DFT results

Compound, Symmetry, System, Method, Remark, Result
Si, Fd-3m, "tensile axis ∥ [211], all other σij = 0", GGA-PBEsol, the same calculation in r2SCAN missed its lab check, "theoretical tensile strength, taken at the first true-stress peak 20.3 GPa"
AlN, P6_3mc, "hexagonal wurtzite, hydrostatic pressure held at 4 GPa, stretched along [0001], other stresses kept at their hydrostatic values, stress and strain zeroed after pressurization", r²SCAN, not checked against measurements, "theoretical tensile strength, taken at the first true-stress peak 47.6 GPa; critical engineering strain εc at peak tensile stress 17.5 %"
perfect crystal of bcc Mo, -, "pulled normal to (321) at 0 K with the lateral lattice held and no shear, in its smallest cell, which allows no slip", r²SCAN, not checked against measurements, theoretical tensile strength (peak normal stress) 44.6 GPa